Computed values

boron nitride (BN), 2D slab, under an in-plane biaxial strain of -1% | GGA-PBEsol (remark: without LO-TO splitting) | highest Γ-point phonon frequency 1416 1/cm
monoclinic TaMoSe₄ (space group Pm) | rev-vdW-DF2 | ρ_calc 7.804 g cm⁻³ | mean nearest-neighbor separation 2.563 Å | cell length a 5.874 Å | unit cell dimension b 3.384 Å | c-axis lattice parameter 6.647 Å | lattice angle β of the conventional cell 107.3 deg
hexagonal Zr₂Fe₃Ge (space group P6₃/mmc), [0001] axis strained by +3%, remaining dimensions unchanged | GGA-PBE | mean density of states in a window of roughly ±0.4 eV centred on E_F 0.636 states/eV per atom | spin polarization near the Fermi level -4.60 % | largest local magnetic moment (spin contribution) 1.859 μB | strain energy 10.66 meV atom⁻¹ | uniaxial tensile stress (negative in compression) 7.392 GPa
rhombohedral Ga₄BAs₅ (space group R3m) | PBE+D3(BJ) | calculated VBM–CBM gap 0.0 eV
AlCl3 (space group C2/m), +1.5% biaxial strain in the (001) plane, other dimensions held | HSE | calculated minimum direct band gap 6.682 eV
hexagonal CsEuI₃ (space group P6₃/mmc) | PBE+U | magnetic moment per atom 1.4 μB per atom
cubic AgSe (space group F4̄3m) | GGA-PBE | atomic volume 26 Å3/atom
orthorhombic Hf₃Si₃N₈ (space group Imm2), at 8 GPa | LDA (remark: doubtful) | directional harmonic mean hole mass ⟨1/m_h*⟩⁻¹ 2.654 m_e